According to derived from perturbation theory for the dielectric response (r²SCAN), cubic perovskite CsNbO3 has a maximum principal value of the niobium Born effective charge tensor of 9.72 e and a refractive index for light polarised along the slowest principal axis of 2.59.

According to derived from perturbation theory for the dielectric response (r²SCAN), NbOI2 (space group P-1) has a maximum principal value of the niobium Born effective charge tensor of 8.64 e and a refractive index for light polarised along the slowest principal axis of 2.97.